Simulation summary

Crystal  Space group  Theory  Result
Be1 C1 N2  Pna2_1, No. 33  r2SCAN  magnetic moment 0.00 μB/atom
Lu2 Mg3 O6  C2/m, No. 12  HSE06  calculated band gap 5.84 eV